Within GGA-PBEsol, barium bismuth oxide (Ba2Bi2O5) (P21/c) is found to have an electron band mass of 0.60 m_0.